{"compound": "theta-alumina", "system": "magnesium–vacancy defect pair (Mg(Al)–V(Al)), charge -1, spin 3/2, on the Al site with 4 O at a mean 1.77 Å and the Al site with 6 O at a mean 1.93 Å, about Cs symmetry, nucleus: Al with 6 O at 1.82 to 1.95 Å, 4.78 Å from the atom with the most spin, mean of 2 alike", "method": "r2SCAN on HSE06 geometries", "remark": "the ground state is unsure", "²⁷Al quadrupolar coupling constant [MHz]": 4.66, "site spin magnetisation (Voronoi-cell integration) [electrons]": -0.006}
{"compound": "wurtzite AlN", "space_group": "P63mc", "system": "Mg on Al's site next to Mg on Al's site, charge -1, spin 1/2, about Cs symmetry, nucleus: Al with 4 N at 1.85 to 1.90 Å, 2.95 Å from the atom with the most spin", "method": "DD-PBE0 on HSE06 geometries", "²⁷Al quadrupolar coupling constant [MHz]": -3.97, "site spin magnetisation (Voronoi-cell integration) [electrons]": -0.004}